C2H6/fluorinated β-Ga2O3(010) (F_t 2.9 nm⁻², F_br 8.7 nm⁻²), coverage 0.73 × 10¹⁴ cm⁻², molecular state by r2SCAN+rVV10 (remark: the surface is metastable, as it has a lower form) → closest bonding distance of adsorbate H to surface Ga 2.19 Å, largest change in d(C–H) from the free to the adsorbed molecule 0.017 Å, largest change in C–C bond distance upon adsorption -0.004 Å